{"compound": "In3GaP4", "space_group": "Amm2", "system": "+0.75% biaxial strain in the (001) plane", "method": "DFT-PBEsol", "volume [A^3/atom]": 24}